When an In atom (bonded to 5 O; 3.77 Å from the defect) at interstitial H (charge -1; as a hydroxyl; nearest metals Zn at 2.3 Å, In at 2.5 Å, In at 2.6 Å, In at 3.0 Å and Ga at 3.5 Å) in underdense amorphous InGaZnO4 of density 5.53 g/cm³ is calculated with r2SCAN (remark: such values missed their lab check, which had only other elements; a learned potential made the glass; metals trap two of the electrons, and in HSE06 such forms are almost never as stable as charge +1; includes a lasting rearrangement of the glass), the quadrupole coupling C_Q of ¹¹⁵In is 321 MHz and the field-gradient asymmetry η is 0.16.
When an In atom (bonded to 5 O and 1 H; to 5 O without the defect; 1.87 Å from the defect) at interstitial H (charge -1; as H on metal; nearest metals In at 1.8 Å, In at 1.9 Å, Zn at 2.2 Å, Zn at 2.9 Å and Zn at 3.2 Å) in amorphous In-Ga-Zn-O (In:Ga:Zn = 1:1:2) is calculated with LAK on r²SCAN geometries (remark: such values missed their lab check, which had only other elements; a learned potential made the glass; usually not the lowest form at this charge; includes a lasting rearrangement of the glass), the quadrupole coupling C_Q of ¹¹⁵In is -121 MHz.
We ran r²SCAN with semicore states on an In atom (bonded to 5 O at 2.06 to 2.22 Å) (the lower in coupling of 2 such) in non-crystalline In2O3 (defect-free, quenched sample 3) (remark: such values missed their lab check, which had only other elements; a learned potential made the glass) and found that its quadrupole coupling C_Q of ¹¹⁵In is -245 MHz.
We ran r2SCAN on an In atom (bonded to 5 O; 2.98 Å from the defect) at interstitial H (charge +1; as a hydroxyl; nearest metals Zn at 2.4 Å, In at 2.5 Å, In at 2.7 Å, Ga at 3.0 Å and In at 3.0 Å) in amorphous In-Ga-Zn-O (In:Ga:Zn = 3:1:2) (remark: such values missed their lab check, which had only other elements; a learned potential made the glass) and found that its quadrupole coupling C_Q of ¹¹⁵In is -187 MHz and its field-gradient asymmetry η is 0.40.
We ran LAK on r²SCAN geometries on an In atom (bonded to 5 O at 2.11 to 2.22 Å) in amorphous In-Ga-Zn-O (In:Ga:Zn = 2:1:1) (defect-free, quenched sample 5) (remark: such values missed their lab check, which had only other elements; a learned potential made the glass) and found that its quadrupole coupling C_Q of ¹¹⁵In is -154 MHz.
We ran LAK on r²SCAN geometries on an In atom (neighbours O at 2.11, 2.13, 2.16, 2.16, 2.17 and 2.33 Å; nearest metal Zn at 3.11 Å; 2.46 Å from the defect) at interstitial H (charge +1; as a hydroxyl; nearest metals In at 2.4 Å, In at 2.5 Å, In at 2.6 Å, Ga at 3.1 Å and In at 3.1 Å) in amorphous In-Ga-Zn-O (In:Ga:Zn = 3:1:1) (remark: such values missed their lab check, which had only other elements; a learned potential made the glass) and found that its quadrupole coupling C_Q of ¹¹⁵In is -150 MHz and its field-gradient asymmetry η is 0.70.
When an In atom (bonded to 5 O; 3.76 Å from the defect) at interstitial H (charge -1; as a hydroxyl; nearest metals In at 2.3 Å, Zn at 2.4 Å, In at 2.5 Å, Zn at 2.5 Å and In at 2.7 Å) in amorphous In-Ga-Zn oxide (In:Ga:Zn = 4:1:1) is calculated with HSE06 on r²SCAN geometries (remark: such values missed their lab check, which had only other elements; a learned potential made the glass; it may ionize in a larger cell; metals trap two of the electrons, and in HSE06 such forms are almost never as stable as charge +1), the quadrupole coupling C_Q of ¹¹⁵In is 160 MHz.
When an In atom (bonded to 5 O; 3.65 Å from the defect) at interstitial H (charge +1; as a hydroxyl; nearest metals In at 2.6 Å, In at 2.6 Å, Ga at 2.7 Å, In at 3.1 Å and Zn at 3.2 Å) in amorphous In-Ga-Zn oxide (In:Ga:Zn = 10:1:1) is calculated with LAK on r²SCAN geometries (remark: such values missed their lab check, which had only other elements; a learned potential made the glass), the quadrupole coupling C_Q of ¹¹⁵In is -128 MHz.
When an In atom (bonded to 6 O; to 5 O without the defect; 3.83 Å from the defect) at an O vacancy holding one H (charge -1; as H on metal; the missing O was bonded to 2 In and 1 Ga; nearest metals In at 1.8 Å, In at 2.1 Å, Ga at 2.1 Å, In at 3.7 Å and Ga at 3.7 Å) in non-crystalline In-Ga oxide of metal composition In:Ga = 1:1 is calculated with LAK on r²SCAN geometries (remark: such values missed their lab check, which had only other elements; a learned potential made the glass; metals trap two of the electrons, and in HSE06 such forms are almost never as stable as charge +1), the quadrupole coupling C_Q of ¹¹⁵In is -109 MHz.
When an In atom (bonded to 6 O; 2.63 Å from the defect) at interstitial H (charge +1; as a hydroxyl; nearest metals Ga at 2.4 Å, In at 2.5 Å, Ga at 2.5 Å, In at 2.5 Å and In at 2.6 Å) in non-crystalline In-Ga oxide of metal composition In:Ga = 3:1 is calculated with HSE06 on r²SCAN geometries (remark: such values missed their lab check, which had only other elements; a learned potential made the glass; the structure isn't a minimum in HSE06), the quadrupole coupling C_Q of ¹¹⁵In is 284 MHz.
When an In atom (bonded to 6 O; 3.53 Å from the defect) at an O vacancy holding two H (charge +2; as one H on metal and a hydroxyl; the missing O was bonded to 1 In and 3 Zn; nearest metals Zn at 1.9 Å, Zn at 2.0 Å, Zn at 2.4 Å, In at 2.6 Å and Ga at 3.1 Å) in amorphous In-Ga-Zn-O (In:Ga:Zn = 1:1:4) is calculated with HSE06 on r²SCAN geometries (remark: such values missed their lab check, which had only other elements; a learned potential made the glass), the quadrupole coupling C_Q of ¹¹⁵In is 114 MHz.
We ran r2SCAN on an In atom (bonded to 5 O; 3.89 Å from the defect) at an O vacancy (charge +2; the missing O was bonded to 1 Ga and 3 Zn; nearest metals Ga at 1.8 Å, Zn at 2.0 Å, Zn at 2.2 Å, Zn at 2.7 Å and In at 3.6 Å) in amorphous In-Ga-Zn oxide (In:Ga:Zn = 2:1:2) (remark: such values missed their lab check, which had only other elements; a learned potential made the glass; the sign means little, as η is near 1) and found that its quadrupole coupling C_Q of ¹¹⁵In is -247 MHz and its field-gradient asymmetry η is 0.94.
We ran HSE06 on r²SCAN geometries on an In atom (bonded to 5 O at 2.02 to 2.25 Å) in amorphous In-Ga-Zn-O (In:Ga:Zn = 4:2:3) (defect-free, quenched sample 3) (remark: such values missed their lab check, which had only other elements; a learned potential made the glass) and found that its quadrupole coupling C_Q of ¹¹⁵In is 220 MHz.
We ran LAK on r²SCAN geometries on an In atom (bonded to 6 O; 3.66 Å from the defect) at an O vacancy (charge +2; the missing O was bonded to 4 Zn; nearest metals Zn at 2.4 Å, Zn at 2.5 Å, Zn at 2.6 Å, Zn at 2.6 Å and Zn at 3.3 Å) in non-crystalline In-Zn oxide of metal composition In:Zn = 1:3 (remark: such values missed their lab check, which had only other elements; a learned potential made the glass; includes a lasting rearrangement of the glass) and found that its quadrupole coupling C_Q of ¹¹⁵In is -226 MHz.